DFT results

Calculations on Cu2HfIn (space group Fm-3m) with RPBE + Boltzmann transport (remark: the same calculation in r2SCAN missed its lab check) yield an electron-phonon resistivity ρe-ph at T = 295 K of 13.7 uOhm cm, an electron-phonon resistivity ρe-ph at T = 373 K of 17.4 uOhm cm and an electron-phonon resistivity ρe-ph at T = 673 K of 31.7 uOhm cm.
Calculations on Heusler Pd2ScAl (space group Fm-3m) with r2SCAN + Boltzmann transport (remark: this method missed its lab check; the phonons aren't converged; the lattice has imaginary phonons at 295 K in one or more functionals) yield an electron-phonon resistivity ρe-ph at T = 295 K of 21.0 uOhm cm, an electron-phonon resistivity ρe-ph at T = 373 K of 26.5 uOhm cm and an electron-phonon resistivity ρe-ph at T = 673 K of 46.2 uOhm cm.
Calculations on L21 SnNi2Sc with RPBE + Boltzmann transport with electron-phonon scattering (remark: the same calculation in r2SCAN missed its lab check) yield an electron-phonon resistivity ρe-ph at T = 295 K of 43.4 uOhm cm and an EMFP at 295 K (ρλ product / phonon-limited resistivity) of 2.92 nm.
With PBEsol + Boltzmann transport, we obtain for B19 IrW (remark: the same calculation in r2SCAN missed its lab check) an a-axis phonon-limited resistivity at 295 K of 9.92 uOhm cm, an electrical resistivity due to phonon scattering at 295 K, current along b of 9.90 uOhm cm, a c-axis phonon-limited resistivity at 295 K of 10.4 uOhm cm and a directionally averaged electron-phonon resistivity at 295 K of 10.1 uOhm cm.